First-principles data

- gaseous triethoxyborane (B(OEt)3), B atom (bonded to 3 O), molecule in vacuo: HSE06 ΔSCF on r²SCAN+rVV10 geometries core-level B 1s binding energy (from the vacuum level, calibrated to one measured line) 197.52 eV, core-level B 1s binding-energy shift (relative to B bonded to 3 Cl in gaseous BCl3) -2.46 eV